gas-phase DEA reaction SiF₃(OH) + e⁻ → SiF₂(OH) + F⁻ by ωB97M-V//ωB97X-D3(BJ) (remark: not checked against measurements) → thermochemical onset at 0 K 3.71 eV
gas-phase DEA reaction GeBr₂I + e⁻ → GeBrI + Br⁻ by B2GP-PLYP-D3(BJ)//ωB97X-D3(BJ) (remark: not checked against measurements) → thermochemical onset at 0 K -1.64 eV
gas-phase dissociative electron attachment e⁻ + WOCl4(NCMe) → WOCl4⁻ + MeCN, NCMe: acetonitrile by B2GP-PLYP-D3(BJ)//ωB97X-D3(BJ) (remark: not checked against measurements) → thermochemical onset at 0 K -2.73 eV
gas-phase dissociative ionization e⁻ + PH2Et → PHEt⁺ (rearranged) + H + 2 e⁻ by PBE0-D3(BJ)//ωB97X-D3(BJ) (remark: not checked against measurements) → thermochemical onset at 0 K 11.23 eV
the gas-phase dissociative ionization e⁻ + BH2Br → BHBr + H⁺ + 2 e⁻ by CCSD(T)//ωB97X-D3(BJ) (remark: not checked against measurements) → thermochemical onset at 0 K 18.03 eV
gas-phase dissociative ionization e⁻ + SiH2(SiMe3) → SiH2⁺ + SiMe3 + 2 e⁻ by ωB97M-V//ωB97X-D3(BJ) (remark: not checked against measurements) → thermochemical onset at 0 K 11.50 eV
the gas-phase ion-pair formation e⁻ + Al(vinyl)Cl → AlCl⁻ + C2H3⁺ + e⁻ by CCSD(T)//ωB97X-D3(BJ) (remark: not checked against measurements) → thermochemical onset at 0 K 10.25 eV
electron-impact fragmentation of ReO(NH₂) gas into the cation Re(NH₂)⁺ and the atomic anion O⁻ by ωB97M-V//ωB97X-D3(BJ) (remark: not checked against measurements) → thermochemical onset at 0 K 12.48 eV
gas-phase dissociative electron attachment e⁻ + WF5(OSiMe3) → WF5 + OSiMe3⁻ by ωB97M-V//ωB97X-D3(BJ) (remark: not checked against measurements) → thermochemical onset at 0 K 1.66 eV
gas-phase electron-impact dissociative ionization WF₂Cl + e⁻ → Cl⁺ + WF₂ + 2e⁻ by r2SCAN-D4//ωB97X-D3(BJ) (remark: not checked against measurements; a ground state's spin is unsure) → thermochemical onset at 0 K 17.48 eV
the gas-phase ion-pair formation e⁻ + PhNHMe → Ph⁻ + NHMe⁺ (rearranged) + e⁻, parent molecule: N-methylaniline by ωB97M-V//ωB97X-D3(BJ) (remark: not checked against measurements) → thermochemical onset at 0 K 9.12 eV
gas-phase electron-impact dissociative ionization CoBr(CO) + e⁻ → Br⁺ + Co(CO) + 2e⁻ by ωB97M-V//ωB97X-D3(BJ) (remark: not checked against measurements; spin-contaminated) → thermochemical onset at 0 K 15.80 eV
gas-phase dissociative ionization e⁻ + GaCl2(NHtBu) → GaCl2⁺ + NHtBu + 2 e⁻ by B2GP-PLYP-D3(BJ)//ωB97X-D3(BJ) (remark: not checked against measurements) → thermochemical onset at 0 K 11.65 eV
the gas-phase dissociative ionization e⁻ + RuO2H → Ru(O)H⁺ + O + 2 e⁻ by r2SCAN-D4//ωB97X-D3(BJ) (remark: not checked against measurements; a ground state's spin is unsure) → thermochemical onset at 0 K 14.66 eV
gas-phase dissociative ionization e⁻ + SiH2(iBu) → SiH2 + iBu⁺ (rearranged) + 2 e⁻ by B2GP-PLYP-D3(BJ)//ωB97X-D3(BJ) (remark: not checked against measurements) → thermochemical onset at 0 K 9.13 eV
gas-phase dissociative electron attachment e⁻ + Zr(MeCp)Me(OMe) → ZrMe(OMe)⁻ + MeCp by PBE0-D3(BJ)//ωB97X-D3(BJ) (remark: not checked against measurements) → thermochemical onset at 0 K 3.99 eV
the gas-phase dissociative electron attachment e⁻ + TaO2H → Ta(O)H + O⁻ by CCSD(T)//ωB97X-D3(BJ) (remark: not checked against measurements; a ground state's spin is unsure) → thermochemical onset at 0 K 5.92 eV
gas-phase dissociative electron attachment e⁻ + GeMe2(NMe2) → GeMe2⁻ + NMe2 by B2GP-PLYP-D3(BJ)//ωB97X-D3(BJ) (remark: not checked against measurements) → thermochemical onset at 0 K 1.59 eV
electron-impact fragmentation of Si(GeH₃)F₃ gas into the cation Si(GeH₃)F₂⁺ and the atomic anion F⁻ by PBE0-D3(BJ)//ωB97X-D3(BJ) (remark: not checked against measurements) → thermochemical onset at 0 K 10.85 eV
formation of the loosely bound complex AlCl₂(OH₂)⁻ and a free Cl atom by DEA to AlCl₃(OH₂) in the gas phase by B2GP-PLYP-D3(BJ)//ωB97X-D3(BJ) (remark: not checked against measurements) → thermochemical onset at 0 K 3.31 eV
gas-phase dissociative ionization e⁻ + AlF3(NCMe) → AlF2(NCMe) + F⁺ + 2 e⁻, NCMe: acetonitrile by r2SCAN-D4//ωB97X-D3(BJ) (remark: not checked against measurements) → thermochemical onset at 0 K 24.51 eV
the gas-phase dissociative ionization e⁻ + AlCl2(NMe3) → AlCl2 + NMe3⁺ + 2 e⁻ by r2SCAN-D4//ωB97X-D3(BJ) (remark: not checked against measurements) → thermochemical onset at 0 K 8.88 eV
the gas-phase dissociative ionization e⁻ + RhO(OH)2 → RhO(OH) + OH⁺ + 2 e⁻ by r2SCAN-D4//ωB97X-D3(BJ) (remark: not checked against measurements) → thermochemical onset at 0 K 16.33 eV
the gas-phase dissociative electron attachment e⁻ + SiH2(NCMe) → SiH2⁻ + MeCN, NCMe: acetonitrile by ωB97M-V//ωB97X-D3(BJ) (remark: not checked against measurements) → thermochemical onset at 0 K -0.13 eV
the gas-phase dissociative electron attachment e⁻ + BrF5 → BrF4⁻ + F by CCSD(T)//ωB97X-D3(BJ) (remark: not checked against measurements) → thermochemical onset at 0 K -2.87 eV
gas-phase electron-impact dissociative ionization SeO(OH) + e⁻ → OH⁺ + SeO + 2e⁻ by B2GP-PLYP-D3(BJ)//ωB97X-D3(BJ) (remark: not checked against measurements) → thermochemical onset at 0 K 15.41 eV
the gas-phase dissociative ionization e⁻ + WO2(OH)(OtBu) → WO2(OtBu) + OH⁺ + 2 e⁻ by ωB97M-V//ωB97X-D3(BJ) (remark: not checked against measurements) → thermochemical onset at 0 K 18.03 eV
gas-phase dissociative ionization e⁻ + AgCl(CNMe) → AgCl⁺ + CNMe + 2 e⁻, CNMe: methyl isocyanide by ωB97M-V//ωB97X-D3(BJ) (remark: not checked against measurements) → thermochemical onset at 0 K 11.38 eV
gas-phase DEA reaction WFCl₂ + e⁻ → WFCl⁻ + Cl by CCSD(T)//ωB97X-D3(BJ) (remark: not checked against measurements; a ground state's spin is unsure) → thermochemical onset at 0 K 2.50 eV
the gas-phase dissociative ionization e⁻ + Si(NEt2)2 → Si(NEt2) + NEt2⁺ (rearranged) + 2 e⁻ by r2SCAN-D4//ωB97X-D3(BJ) (remark: not checked against measurements) → thermochemical onset at 0 K 8.44 eV
the gas-phase ion-pair formation e⁻ + PO2I → POI⁺ + O⁻ + e⁻ by r2SCAN-D4//ωB97X-D3(BJ) (remark: not checked against measurements) → thermochemical onset at 0 K 13.37 eV
gas-phase dissociative ionization e⁻ + B(tBu)Cl2 → B(tBu)Cl⁺ + Cl + 2 e⁻ by ωB97M-V//ωB97X-D3(BJ) (remark: not checked against measurements) → thermochemical onset at 0 K 11.57 eV